crystal  space group  theory  average distance between Cd and its 4 nearest neighbours [Å]  average distance between Zn and its 4 nearest neighbours [Å]
MgZnCd2S3Se  Cm  DFT (r2SCAN)  2.556  2.404